Simulation summary

Within DFT (r2SCAN), ErFe₂Ge₂ (I4/mmm) is found to have a perceptual lightness L* of 74, a colour parameter a* of 3, a CIELAB yellow-blue coordinate b* of 6 and a C* of 7.

Fr₄USe₄ (I4̄2m) was studied in r2SCAN+rVV10, where its magnetisation μ_0M equals 0.057 T.

C₁₈H₂₀Cd₂N₁₀O₁₂ (P1̄) was studied in r2SCAN+rVV10, where its elastic modulus c44 equals 9.3 GPa, its elastic modulus c55 equals 19.1 GPa, its elastic modulus c66 equals 17.3 GPa, its elastic modulus c14 equals -0.1 GPa, its elastic modulus c15 equals -16.3 GPa and its elastic modulus c16 equals 12.4 GPa.

C₂₄H₃₀B₂N₂O₂ (P1̄) was studied in r2SCAN+rVV10 shifted to the HSE06 gap, where its refractive index at 41° from [001] at a wavelength of 589 nm equals 1.63, its n (λ = 589 nm, E at 47° to b) equals 1.94 and its refractive index n at 30° from [100] (λ = 589 nm) equals 2.43.